Calculated properties

Formula; Case; Functional; Remark; ¹⁷O QCC (C_Q) [MHz]; Electric field gradient asymmetry parameter
underdense amorphous InGaZnO4 of density 4.75 g/cm³; "O atom (bonded to 1 In, 1 Ga and 1 Zn; 2.49 Å from the defect) at interstitial H (charge -1; as H on metal; nearest metals Ga at 1.7 Å, In at 2.0 Å, In at 2.4 Å, In at 3.2 Å and Ga at 3.4 Å)"; DFT (r2SCAN); "such values missed their lab check; a learned potential made the glass; usually not the lowest form at this charge"; 5.39; 0.29